Computed values

| formula | case | method | remark | result |
|---|---|---|---|---|
| W(110) with a (2×1) overlayer of 0.5 ML O in threefold hollow sites | inhibitor layer of butanethiol (bound by BuSH → C4H9S* + ½ H2), 1.70 nm² cell, 0.6 molecules per nm² | r2SCAN+rVV10 | - | van der Waals surface coverage 0.18; largest pinhole diameter 10.3 Å; mean top-atom height of the adsorbed molecules above the surface 3.7 Å |
| a-SiO2 (4.1 OH/nm²) | Mo(CO)6 adsorbed on a full inhibitor layer of octylphosphonic acid (bound by OctPO3H2 + OH* → PC8H18O3* + H2O; 4.1 per nm²), less one molecule per cell,, 1.45 nm² cell | ωB97M-V//r2SCAN+rVV10 | not checked against measurements; one patch of a glass that a learned potential made; the reference layer relaxed to a lower form; the slab has a lower form | molecular adsorption energy (negative if bound) -0.54 eV |
| Si0.5Ge0.5(100)-(2×1) with the dangling bond of each dimer atom saturated by one H | reaction B2H6 → B2H5* + H* (opening one of the surface's Si-Ge bonds), 1.22 nm² cell | ωB97M-V//r2SCAN+rVV10 | not checked against measurements; one random arrangement of the alloy | energy of the adsorbed products relative to the separated reactants -0.07 eV |
| NH2/NH-terminated amorphous Si3N4 (4.3 NH2/nm², 4.3 NH/nm²) | HfCl4 adsorbed on a full inhibitor layer of pinacolborane (bound by HBpin + H* → BC6H12O2* + H2; 1.7 per nm²), 1.16 nm² cell | transition-state theory on rev-vdW-DF2//r2SCAN+rVV10 | not checked against measurements; one patch of a glass that a learned potential made; the slab has a lower form; with estimated vibrations | E_a(molecular desorption, 250 °C) in the Arrhenius rate law 1.33 eV; common logarithm of k_des in s⁻¹ for the molecularly adsorbed species leaving intact at 150 °C 2.5; common logarithm of k_des in s⁻¹ for the molecularly adsorbed species leaving intact at 250 °C 5.5; common logarithm of k_des in s⁻¹ for the molecularly adsorbed species leaving intact at 350 °C 7.6 |